CH$_{4}$(ads) → CH$_{3}$(ads) + H(ads) on Ru(0001) with a preadsorbed CH$_{3}$ density of 6.9 nm⁻² (1.02 nm² surface supercell) was studied in RPBE//rev-vdW-DF2, where its reverse activation barrier from the separately adsorbed products equals 0.49 eV, its energy of the transition state relative to the gas-phase reactant equals 1.36 eV and its energy of the transition state less that on the clean surface, both relative to the gas equals 0.29 eV.
Within optB88-vdW//rev-vdW-DF2, Cl transfer to the surface (SiCl$_{2}$* → SiCl* + Cl*) on the Si-terminated C54-TiSi$_{2}$(111) slab with a preadsorbed Si adlayer of 17.6 atoms nm⁻² (1.36 nm² surface supercell) (remark: the same calculation in rev-vdW-DF2 missed its lab check on clean surfaces' barriers; the surface itself rearranges; the layer rearranges into a lower form than its reference; an adsorbed state may be short-lived; the layer has a lower arrangement that the search missed; the search may have missed a lower arrangement of the layer) is found to have a reverse activation barrier from the separately adsorbed products of 0.93 eV.